{"formula": "cubic diamond (carbon)", "case": "mercury at a substitutional site (HgC), charge -1, spin 1/2, about C3v symmetry, nucleus: C with 4 C at 1.52 to 1.55 Å, 2.28 Å from the atom with the most spin, mean of 3 alike", "xc": "DD-PBE0 on HSE06 geometries", "A_iso(¹³C) [MHz]": 32.3, "axial component b of the carbon-13 hyperfine tensor (A∥ = a + 2b) [MHz]": 3.92, "site spin magnetisation (Voronoi-cell integration) [electrons]": 0.032}
{"formula": "4H-silicon carbide", "case": "rhodium interstitial (Rh_i), 4H polytype, charge +1, spin 1, about C3v symmetry, nucleus: C with 4 Si at 1.88 to 1.90 Å, 5.0 Å from the atom with the most spin, mean of 6 alike", "xc": "HSE06", "remark": "the ground state is unsure", "A_iso(¹³C) [MHz]": 3.17, "axial component b of the carbon-13 hyperfine tensor (A∥ = a + 2b) [MHz]": 0.27, "site spin magnetisation (Voronoi-cell integration) [electrons]": 0.005, "l = 0 projected spin population in the atom's PAW sphere [electrons]": 0.001, "p-projected spin magnetization within the atom's PAW sphere [electrons]": 0.002}